First-principles data

We ran DFT-r2SCAN on gamma′-Fe4N (#221) and found that its magnetization μ_0M (r2SCAN) is 2.32 T. When Sc5MgCo4 (R-3m) is calculated with DFT-r2SCAN, the magnetization μ_0M (r2SCAN) is 0.08 T. We ran DFT-r2SCAN on L10 IrMn (#123) and found that its magnetization μ_0M (r2SCAN) is 0.00 T. We ran DFT-r2SCAN on YMnSi (P4/nmm) and found that its magnetization μ_0M (r2SCAN) is 0.00 T. When the Mn-Ni compound MnNi2 (#141) is calculated with DFT-r2SCAN, the magnetization μ_0M (r2SCAN) is 1.66 T. We ran DFT-r2SCAN on the Mn-Pd compound MnPd5 (#189) and found that its magnetization μ_0M (r2SCAN) is 0.72 T, its magnetic anisotropy field μ₀H_K calculated self-consistently with r²SCAN is 4.51 T, its upper bound on (BH)_max from self-consistent r2SCAN is 102 kJ/m³ and its self-consistent r2SCAN magnetic hardness parameter is 1.77. We ran DFT-r2SCAN on L10 NiFe (#123) and found that its magnetization μ_0M (r2SCAN) is 1.84 T. We ran DFT-r2SCAN on LaMnSbO6 (P312) and found that its magnetization μ_0M (r2SCAN) is 0.00 T.